Calculated properties

[r2SCAN] NbO(AsO₄) (No. 62): E_form = -2.10 eV/atom
[r2SCAN] Y₇Rh₃ (No. 186): E_form = -0.61 eV/atom
[revTPSS] Sc₆HO (No. 163): E_form = -0.88 eV/atom
[r2SCAN] Ag₃AsS₄ (No. 31): E_form = -0.15 eV/atom
[vdW-DF-cx] Ca₃CuON₂ (No. 123): E_form = -1.40 eV/atom
[r²SCAN+rVV10] layered perovskite Sr₂TiO₄: E_form = -3.42 eV/atom; vs expt.: formation enthalpy = -2309.2 kJ/mol (298 K)
[r²SCAN+U] V₂₅O₃₂ (No. 1): E_form = -2.36 eV/atom
[r2SCAN] LiMgCr₄Se₈ (No. 216): E_form = -0.97 eV/atom
[r2SCAN] Hf₃Ag₄ (No. 139): E_form = -0.07 eV/atom
[HSEsol] Ge₃Te₄ (No. 12): E_form = -0.02 eV/atom
[r2SCAN] RbPd₂Se₃ (No. 164): E_form = -0.71 eV/atom
[r2SCAN] Ti₅C₃As₂ (No. 166): E_form = -1.01 eV/atom
[r²SCAN+rVV10] Hg2GeSe4 (I-4): E_form = -0.28 eV/atom
[r²SCAN+rVV10] wurtzite HgSe: E_form = -0.23 eV/atom; vs expt.: HgSe (cubic, F-43m): formation enthalpy = -0.306 eV/atom
[HSE06] SrCa₂P₂ (No. 164): E_form = -1.25 eV/atom
[r²SCANh] Sr₆CdHf(BO₃)₆ (No. 148): E_form = -3.02 eV/atom